First-principles data

Task: estimate the PBEsol ΔSCF on HSE06 geometries result for a Si atom (bonded to 3 Si at 2.34 to 2.39 Å; 2.1 Å from the defect's centre; 6.7 Å into the Si from the interface) at a Si vacancy (charge -1; spin moment 1 μB; 6.7 Å into the Si from the interface) in a stack of SiO₂/Si(110) (remark: atoms' shifts narrowly missed their lab check; one small model of the interface; the frozen core made Si's shifts 12% too large in test molecules).
Answer: final-state relaxation part of the Si 2p chemical shift vs. the average line inside defect-free silicon -0.34 eV

Q: What does harmonic transition-state theory on optB88-vdW//rev-vdW-DF2 give for the reaction TaNBr4* → TaNBr3* + Br* on N-terminated ε-TaN(10-11) (remark: the same calculation in rev-vdW-DF2 missed its lab check on barriers)?
A: The log10 of the rate constant of the forward reaction in s⁻¹ at 200 °C is 10.6, the log10 of the rate constant of the forward reaction in s⁻¹ at 300 °C is 10.9, the log10 of the rate constant of the forward reaction in s⁻¹ at 400 °C is 11.1 and the log10 k_b (s⁻¹ per site, unit coverages) at 300 °C is -0.9.